Q: What does HSE06 hybrid DFT give for Ba2InO4 (No. 139)?
A: The energy of formation is -1.97 eV per atom.

Task: estimate the PET-OMat-S (machine-learned potential) result for Hg6S5Te (No. 156).
Answer: energy of formation -0.11 eV per atom

Q: What does r2SCAN meta-GGA give for BaCa3CdTe5 (No. 8)?
A: The energy of formation is -1.61 eV per atom.

Task: estimate the r2SCAN+rVV10 result for F6FeSn (No. 148).
Answer: energy of formation -2.60 eV per atom

Task: estimate the TPSS result for BeGeSb2 (I-42d).
Answer: energy of formation 0.06 eV per atom

Task: estimate the DFT-LDA result for In6AlP6Sb (R3m) (remark: doubtful: it includes the strain energy of another functional's geometry).
Answer: energy of formation -0.21 eV per atom

Q: What does rev-vdW-DF2 give for BeTe2Zn (No. 26) (remark: doubtful: it includes the strain energy of another functional's geometry)?
A: The energy of formation is -0.38 eV per atom.

Task: estimate the optB86b-vdW result for C6HfSi3Ta2 (No. 156).
Answer: energy of formation -0.02 eV per atom

Task: estimate the RPA@r2SCAN result for B2TiW (No. 38).
Answer: energy of formation -0.78 eV per atom

Task: estimate the DFT (PBEsol) result for CuLa2LiO2Te2 (No. 115).
Answer: energy of formation -2.11 eV per atom

Q: What does RPA@r2SCAN give for NaBO2 (I-42d)?
A: The energy of formation is -2.42 eV per atom.
In experiments on NaBO2 (R-3c), the formation enthalpy is -977 kJ/mol, or -2.531 eV/atom (298 K).

Task: estimate the HSE06 hybrid DFT result for CLi (No. 71).
Answer: energy of formation -0.04 eV per atom
Measurements on CLi (Immm) find a formation enthalpy of -59.4 kJ/mol for Li2C2 (298 K).

Task: estimate the DFT (PBEsol) result for BaBrH3Sr (No. 12).
Answer: energy of formation -1.06 eV per atom

Task: estimate the DFT (PBEsol) result for CuFr2I6Mo (No. 225) (remark: not the ground state).
Answer: energy of formation -0.80 eV per atom

Q: What does optB88-vdW give for AuBa2Cu (No. 160)?
A: The energy of formation is -0.45 eV per atom.

Q: What does PET-OMat-S (machine-learned potential) give for CaN4P2 (No. 9)?
A: The energy of formation is -0.87 eV per atom.